[r²SCAN+rVV10] a-SiO₂ at a surface coverage of 4.1 OH/nm², reaction O-H* + O-SiMe(OMe)2* → (O)2SiMe(OMe)* + MeOH (later ligand exchange; following O-H* + SiMe(OMe)3 → O-SiMe(OMe)2* + MeOH; the grafted Si is bonded to one O of the surface), 1.45 nm² surface cell (remark: one patch of a glass that a learned potential made): H-O distance at the transition state (a bond that the reaction forms, shorter of two) = 1.20 Å, H-O distance at the transition state (a bond that the reaction forms, longer of two) = 1.28 Å, saddle-point distance R(Si···O) of the bond formed in the reaction = 1.93 Å, transition-state O-H bond length, shorter of the two bonds broken = 1.15 Å, interatomic O-H distance at the TS for the longer of two bonds that break = 1.17 Å, TS bond length of the scissile Si-O bond = 1.79 Å
[r²SCAN+rVV10] β-Si3N4(0001) with 6.0 NH2 and 6.0 NH per nm², reaction N-H* + SiMe2(OMe)2 → N-SiMe2(OMe)* + MeOH (first ligand exchange), 1.50 nm² cell: saddle-point distance R(H···O) of the bond formed in the reaction = 1.34 Å, saddle-point distance R(Si···N) of the bond formed in the reaction = 1.82 Å, TS bond length of the scissile N-H bond = 1.17 Å, TS bond length of the scissile Si-O bond = 2.25 Å, lower bound for the imaginary frequency ν‡ at the saddle point = 585 1/cm